DFT results

Formula & Case & Functional & Remark & ¹¹⁵In quadrupolar coupling constant C_Q [MHz] \\
\hline
a-InGaZnO4 (cooling rate 3 K/ps) & In atom (bonded to 5 O; 3.80 Å from the defect) at an O vacancy holding one H (charge -1; as H on metal; the missing O was bonded to 1 In, 1 Ga and 2 Zn; nearest metals Ga at 1.7 Å, Zn at 1.9 Å, In at 2.4 Å, Zn at 2.5 Å and Ga at 3.5 Å) & HSE06 on r²SCAN geometries & such values missed their lab check, which had only other elements; a learned potential made the glass; it may ionize in a larger cell; metals trap two of the electrons, and in HSE06 such forms are almost never as stable as charge +1 & -243 \\